defect complex of a threefold-coordinated vacancy and an adjacent niobium impurity in HfO<sub>2</sub> at Δμ(O) = −3 eV
functional: VASP (PBEsol, Makov-Payne)
trap depth of the first electron: 1.94 eV
E<sub>relax</sub> for the first trapped electron: 0.990 eV
U parameter of the defect centre: 0.297 eV
E<sub>bind</sub>: -0.505 eV